{"formula": "tetragonal Ag2Sn", "sg": "I4/mmm, No. 139", "xc": "PET-OMat-S (machine-learned potential)", "E_f [eV atom⁻¹]": 0.00}
{"formula": "orthorhombic As2Na5Rb", "sg": "Immm, No. 71", "xc": "MACE-MPA-0 (machine-learned potential)", "E_f [eV atom⁻¹]": -0.36}
{"formula": "trigonal Pt2Rh7", "sg": "P-31m, No. 162", "xc": "mBEEF", "remark": "doubtful: it includes the strain energy of another functional's geometry", "E_f [eV atom⁻¹]": -0.01}
{"formula": "Co2Rh3PtNi2", "sg": "Cm", "xc": "r²SCAN", "E_f [eV atom⁻¹]": -0.02}
{"formula": "monoclinic Ba2Ir3O8", "sg": "C2/m, No. 12", "xc": "HSE06", "remark": "doubtful: it includes the strain energy of another functional's geometry", "E_f [eV atom⁻¹]": -1.41}
{"formula": "monoclinic CoCu3NiRuW2", "sg": "C2/m, No. 12", "xc": "PET-OMat-S (machine-learned potential)", "E_f [eV atom⁻¹]": 0.27}
{"formula": "tetragonal Ag2BiO4", "sg": "I4_1/a, No. 88", "xc": "HSE06", "remark": "doubtful: it includes the strain energy of another functional's geometry", "E_f [eV atom⁻¹]": -0.23}
{"formula": "monoclinic Nb3Rh7", "sg": "C2/m, No. 12", "xc": "LDA", "remark": "doubtful: it includes the strain energy of another functional's geometry", "E_f [eV atom⁻¹]": -0.47}